Calculated properties

1. BaO4IBr (Aea2): r²SCAN (remark: doubtful: the cell and its end members may not have kept one structure) mixing enthalpy with respect to Ccce BaO4Br2 and Ccce BaO4I2 0.315 meV atom⁻¹
2. Ba2O8IBr3 (C2): PBEsol (remark: doubtful: the cell and its end members may not have kept one structure) mixing enthalpy with respect to Ccce BaO4Br2 and Ccce BaO4I2 1.461 meV atom⁻¹